(Ca, H) co-doped rutile TiO2 (1 Ti-site Ca and 2 interstitial H in 8 f.u.), lowest arrangement found, stress-free, space group Cm, the ideal rutile cell's axes a ≤ b, single domain at 0 K and fixed strain
functional: LDA
remark: the same calculation in r2SCAN+rVV10 missed its lab check; undoped rutile TiO2 comes out much too soft
permittivity between fields of ±1 MV/cm (along b): 69.1
polarization induced by 1 MV/cm (along b, in the stiffer sense): 5.85 μC/cm²
energy density stored at 1 MV/cm (along b, in the stiffer sense): 2.86 J/cm³
polarization induced by 1 MV/cm (along b, in the softer sense): 6.21 μC/cm²
energy density stored at 1 MV/cm (along b, in the softer sense): 3.10 J/cm³

rutile TiO2 with 4 Zr for Ti in 8 formula units, one quasi-random cell, stress-free, space group Cm, the ideal rutile cell's axes a ≤ b, single domain at 0 K and fixed strain
functional: LDA
remark: the same calculation in r2SCAN+rVV10 missed its lab check; the cell is polar, so this may be a frozen ferroelectric's response; undoped rutile TiO2 comes out much too soft
permittivity between fields of ±1 MV/cm (along c): 116
polarization induced by 1 MV/cm (along c, in the stiffer sense): 9.12 μC/cm²
energy density stored at 1 MV/cm (along c, in the stiffer sense): 4.39 J/cm³
polarization induced by 1 MV/cm (along c, in the softer sense): 11.33 μC/cm²
energy density stored at 1 MV/cm (along c, in the softer sense): 5.62 J/cm³